Calculated properties

We ran r2SCAN meta-GGA on Heusler ScAu$_{2}$In and found that its width of the photon-energy interval showing hyperbolic behaviour is 0.00 eV, its chroma is 12, its color coordinate L* is 82, its redness (a*) is 1, its CIELAB b* is 12 and its lowest plasma energy ħω_p over all polarisations is 6.13 eV.